DFT results

Calculations on oxygen-deficient tetragonal Hf₀.₅Zr₀.₅O₂ (P42/nmc), 1.56% of O sites vacant with no charge compensation (stress-free, one quasi-random Hf16Zr16O63 cell) with r²SCAN+rVV10 (remark: not checked against measurements) yield a computed electronic band gap (counting any defect levels) of 1.6 eV.

Calculations on BuPO3H2 adsorbed on amorphous SiO2 with 2.1 OSiMe3 and 2.1 OH per nm² (coverage 0.69 per nm², intact) with r²SCAN+rVV10 (remark: one small patch, and a learned potential made the glass; the surface is metastable, as it has a lower form) yield a Bader charge on the adsorbate (net, positive for electron loss) of -0.01 e and a ΔE_vac on adsorption of -0.36 eV.